Q: What does harmonic transition-state theory on RPBE//rev-vdW-DF2 give for the reaction cyclo[CH2CH2CH2CHCHCH]* → chd* + H* on Mo/N-terminated β-Mo2N(001) (chd: 1,3-cyclohexadiene)?
A: The log10 of the forward rate constant in s⁻¹ (200 °C) is 10.0, the log10 of the forward rate constant in s⁻¹ (300 °C) is 10.6, the log10 of the forward rate constant in s⁻¹ (400 °C) is 11.0 and the log10 of the backward rate constant in s⁻¹ (300 °C, per site at unit coverages) is 6.7.

Task: estimate the detailed balance with unit sticking on optB88-vdW//rev-vdW-DF2 result for SiBr₃CH₃/TiSi(210) (Si termination, lattice parameters b < c < a) (remark: the same calculation in rev-vdW-DF2 missed its lab check on binding energies).
Answer: log10 of the desorption rate constant in s⁻¹ (200 °C) 8.1, log10 of the desorption rate constant in s⁻¹ (300 °C) 9.5 and log10 of the desorption rate constant in s⁻¹ (400 °C) 10.5